| compound | space group | theory | stiffness matrix element C33 [GPa] | stiffness matrix element C44 [GPa] | Poisson's ratio (Voigt–Reuss–Hill average) | longitudinal acoustic velocity (polycrystalline average) [km s⁻¹] | shear sound speed (polycrystalline) [km s⁻¹] | ΘD (elastic) [K] |
|---|---|---|---|---|---|---|---|---|
| CdZn2S3 | P3m1 | PBEsol | 131.9 | 22.54 | 0.334 | 4.872 | 2.432 | 294.5 |